First-principles data

When Ge1 Hf1 N4 Si1 (Cm, no. 8) is calculated with DFT (PBEsol), the excess enthalpy over a mechanical mixture of R3m HfGe₂N₄ and R3m HfSi₂N₄ is 24.02 meV per atom.